Simulation summary

Crystal; Space group; lab value; Method; Superconducting temperature by isotropic Eliashberg theory in r2SCAN [K]
AcNi₂Ge; R3̄m, rhombohedral; -; isotropic Eliashberg theory in r2SCAN; 0.0
Th₂NiC₂; I4/mmm, tetragonal; -; isotropic Eliashberg theory in r2SCAN; 0.0
Ru₇B₃; P6₃mc, hexagonal; superconducting temperature 2.6 K (D10_2, Fe3Th7 type); isotropic Eliashberg theory in r2SCAN; 11.9